First-principles data

PBEsol gives the (11-20) surface of Pb2SnSeTe2 (space group P3m1) (4.4 Å film) a surface energy of 0.3 J/m2.

r2SCAN gives a (100)-oriented surface of lutetium bismuth oxide LuBiO3 (space group Pnma) (thickness t = 12.2 Å) a surface energy of 1.0 J/m2.

GAM predicts that P replacing N (next to 6 Zr) in hafnium zirconium nitride HfZr3N4 (space group P4/mmm) (substituted fraction x = 1/16) has a density of states within about 0.4 eV of the Fermi level of 0.350 states/eV per atom.

HSE06 gives the hafnium cobalt silicide HfCoSi (space group P4/nmm) (remark: doubtful: it includes the strain energy of another functional's geometry) a formation energy of -0.7 eV/atom.